compound  space group  system  functional  lowest optical phonon at the zone centre (negative if imaginary) [cm⁻¹]
Cd2Al  Cmmm  on the lattice of Zn2Al  r2SCAN  110.0